DFT results

[rev-vdW-DF2] BaGe6 (P21/m), neutral v_Ge defect (site 2 of 3), supercell size: 28 atoms, chemical potential limit: Ba-rich (remark: doubtful: it includes the strain energy of another functional's geometry): formation enthalpy = -0.12 eV
[HSE03] PdBaSbO6 (P312), neutral H_i defect, 27-site supercell: density of states N(E) averaged over approximately EF ± 0.4 eV = 0.434 states/eV per atom
[PET-OMat-S (machine-learned potential)] (11-20)-oriented FeSrO6I surface (P312), d_slab = 7.8 Å (remark: not the ground state): surface energy σ = 1.13 J/m^2
[r2SCAN meta-GGA] SnPb2CaTe4 (P2/m): calculated energy gap = 0.79 eV